First-principles data

r2SCAN molecular dynamics predicts that the recoil ejection of F from the surface of Si(100)-(2×1), with one H on each dimer atom, then modified (H replaced by F: 1.7 per nm²) (kick along the outward normal to the F atom, which has 1 F-Si bond to the surface and is outermost, 1.18 nm² cell at 0 K) (remark: not checked against measurements) has an estimated outward kinetic energy of the ejected F atom after a recoil of 6.778 eV of 0.17 eV and an estimated outward kinetic energy of the ejected F atom after a recoil of 8.441 eV of 2.11 eV.